| crystal | space group | case | experiment | method | remark | specific surface energy [J/m²] |
|---|---|---|---|---|---|---|
| defect chalcopyrite CdIn₂Te₄ (102) surface | - | - | - | r²SCAN+rVV10 | - | 0.49 |
| LiBC (0001) surface | P6̄m2 | - | - | DFT (r2SCAN) | - | 1.18 |
| MgTaAs₂ (101̄2) surface | P6₃/mmc | - | - | DFT (r2SCAN) | - | 1.08 |
| BaLaSiO₃N (001) surface | P2₁2₁2₁ | - | - | DFT (r2SCAN) | - | 0.97 |
| Mg₂AsN₃ (100) surface | Cmc2₁ | - | - | DFT (r2SCAN) | - | 1.49 |
| W₃Ir₂ZnC (100) surface | Fd3̄m | - | - | DFT-PBEsol | - | 2.56 |
| La₄Ga₆O₁₅ (100) surface | Ima2 | - | - | DFT (r2SCAN) | - | 1.26 |
| TlCaB₅O₁₀ (111̄) surface | P2₁/c | - | - | DFT (r2SCAN) | - | 0.76 |
| ZnInSbTe (010) surface | Pmn2₁ | - | - | r²SCAN+rVV10 | - | 0.41 |
| B₆AsP₅ (101̄0) surface | P31m | - | - | DFT (r2SCAN) | - | 1.72 |
| LiGe₁₀MoTe₈Se₄ (001) surface | Cm | - | - | r²SCAN+rVV10 | - | 0.48 |
| CrSi₂ (101) surface | I4/mmm | NM calculation | - | DFT (r2SCAN) | - | 2.47 |
| Ba₃SnS₅ (111) surface | P4/ncc | - | - | DFT (r2SCAN) | - | 0.50 |
| ordered GeTe₀.₅Se₀.₅ (101̄0) surface | P6₃mc | - | - | DFT (r2SCAN) | - | 0.25 |
| TaC (101̄1) surface | P6₃/mmc | - | TaC (phase not stated): mean surface energy = 1.29 J/m² (1373 K) | DFT (r2SCAN) | - | 2.48 |
| thenardite-type Ag₂SO₄ (111) surface | - | - | - | r²SCAN+rVV10 | - | 0.48 |
| LuFe₄P₂ (221) surface | P4₂/mnm | - | - | DFT (r2SCAN) | - | 1.68 |
| NiAl₂TiO₆ (101̄4) surface | R3 | - | - | r²SCAN+U | may be polar | 2.48 |
| Al₂GeO₅ (012̄) surface | P1̄ | - | - | DFT (r2SCAN) | - | 1.44 |
| BaSb₂Te₄ (101) surface | Pnma | - | - | r²SCAN+rVV10 | - | 0.45 |
| Al₁₅Ti₈IrO₄₀ (101) surface | Pm | - | - | DFT (r2SCAN) | - | 1.03 |
| BaPb3Co5Mn3F24 | P1 | (001) surface | - | DFT (r2SCAN) | may be polar | 0.42 |
| NbBO4 | I41/amd | (112) surface | - | DFT (r2SCAN) | - | 0.97 |
| Li₅Ga₂SbSe₈ (211) surface | P4̄2m | - | - | r²SCAN+rVV10 | - | 0.52 |